r²SCAN gives LuFeGe2 [Cmcm] a density of states within about 0.2 eV of the Fermi level of 0.763 states/eV per atom.